Simulation summary

In3AlN3Sb [Cm, no. 8] / LDA / DOS within ~0.2 eV of EF 0.047 states/eV per atom
CsErTe2 [R-3m, no. 166] / PBEsol+SOC (remark: not the ground state; doubtful: the cells may be in different spin or electronic states, so their differences needn't come from the stated change) / DOS within ~0.2 eV of EF 1.918 states/eV per atom / maximum absolute site-resolved orbital moment m_orb 3.194 μB
SrAuSi [P-6m2] / r²SCAN / DOS within ~0.2 eV of EF 0.494 states/eV per atom / mean magnitude of the group velocity on the Fermi surface 5.987 10⁵ m/s / unscreened plasma energy averaged over polarisation directions 5.001 eV / Drude plasma frequency for light polarized in the basal plane 5.862 eV / intraband plasma frequency ωp (E ∥ c) 2.509 eV / ρ × λ (directional average) 15.24 10⁻¹⁶ Ω m²
Sr2AgAuPd2Si4 [C222, no. 21] / rev-vdW-DF2 / DOS within ~0.2 eV of EF 0.420 states/eV per atom
Sr2Mg2SiGe [P4mm, no. 99], [110] axis strained by -2.25%, remaining dimensions unchanged / r²SCAN / DOS within ~0.2 eV of EF 0.046 states/eV per atom / E(ε) − E(0) 4.103 meV per atom / uniaxial stress (+ tensile, − compressive) -2.318 GPa
IrPd7 [Fm-3m, no. 225] / r2SCAN+SOC (remark: doubtful) / DOS within ~0.2 eV of EF 1.588 states/eV per atom
RuNi2Ge3 [P4/mmm] / MVS / DOS within ~0.2 eV of EF 0.305 states/eV per atom
ZnSnBi2 [I-42d, no. 122], -0.75% uniaxial strain parallel to [001] / GGA-PBEsol / DOS within ~0.2 eV of EF 0.104 states/eV per atom / E(ε) − E(0) 0.170 meV per atom / uniaxial stress (+ tensile, − compressive) -0.225 GPa
LaY2Cu [P4/mmm, no. 123] / vdW-DF2 / DOS within ~0.2 eV of EF 1.465 states/eV per atom / mean magnitude of the group velocity on the Fermi surface 2.635 10⁵ m/s
HfPd2P2 [P-3m1, no. 164] / LDA / DOS within ~0.2 eV of EF 0.617 states/eV per atom
Ta3Cr [Pm-3n], on the lattice of Mo3Cr / rMS-RPBEl / DOS within ~0.2 eV of EF 0.798 states/eV per atom / electron spin polarization in an energy window around EF -21.61 % / maximum site-projected spin moment 1.460 μB
Hf2Zr3Ga [P4/mmm, no. 123] / HSE12s+SOC / DOS within ~0.2 eV of EF 0.946 states/eV per atom
Rh2CuAl3 [P-3m1, no. 164] / rSCAN / DOS within ~0.2 eV of EF 0.440 states/eV per atom
PdAgC2 [P63/mmc, no. 194], in the PdAgO2 lattice / GGA-PBEsol / DOS within ~0.2 eV of EF 0.864 states/eV per atom
α′-Ag3In [Pm-3m] / HSE / DOS within ~0.2 eV of EF 0.241 states/eV per atom / mean magnitude of the group velocity on the Fermi surface 14.35 10⁵ m/s
Ca2Al2In [Immm, no. 71], in the Ca2Zn2In lattice / HSE / DOS within ~0.2 eV of EF 0.535 states/eV per atom